Simulation summary

amorphous SiO2 with 4.1 Si-CH3 per nm², etch step (*O)3Si(CH3) + HF(g) → (*O)2SiF(CH3) + *OH (HF breaking the Si-O back bond), at the Si that starts bonded to O at 1.61, O at 1.64, O at 1.66 and C at 1.84 Å, whose 1.66 Å bond breaks, 1.45 nm² cell by r2SCAN+rVV10 (remark: one patch of a glass that a learned potential made; one site of one small amorphous model; charges from the smooth valence density) -> Bader charge on the reacting O in the TS -1.57 e, Bader charge on the reacting Si in the TS 3.11 e, Bader charge on the reacting F in the TS -0.81 e, Bader charge on the reacting H in the TS 0.70 e